Task: estimate the r²SCAN result for orthorhombic Nb₃AlCN₃ (space group Pmm2, No. 25).
Answer: volume 10.4 Å³ per atom

Q: What does MACE-MPA-0 (machine-learned potential) give for trigonal Ga₂AsSb (space group P3m1, No. 156)?
A: The volume is 26.9 Å³ per atom.

Task: estimate the r2SCAN+rVV10 result for Li_C in a sheet of carbon (C) (with 1.39% lithium) (remark: doubtful).
Answer: work function 3.84 eV

Q: What does MACE-MPA-0 (machine-learned potential) give for rhombohedral Hf₃Zr₂N₅ (space group R3̄m, No. 166)?
A: The elastic constant C44 is 151.5 GPa.